PBEsol on HSE06 geometries predicts that the zirconium-yttrium pair (Zr_{Hf}–Y_{Hf}) in ferroelectric orthorhombic HfO2 (charge 0, spin 1/2, about C1 symmetry, nucleus: Hf with 7 O at 2.02 to 2.22 Å, 2.2 Å from the atom with the most spin) (remark: the electron may be partly the host's own) has a Voronoi spin population of the atom of -0.011 electrons.
r2SCAN on HSE06 geometries gives the phosphorus-boron pair (P_{Si}–B_{C}) in 4H-SiC (4H polytype, charge +1, spin 1/2, on the quasi-cubic site of C and the quasi-cubic site of Si, about C1 symmetry, nucleus: C with 4 Si at 1.87 to 1.89 Å, 3.14 Å from the atom with the most spin) a Voronoi spin population of the atom of 0.026 electrons.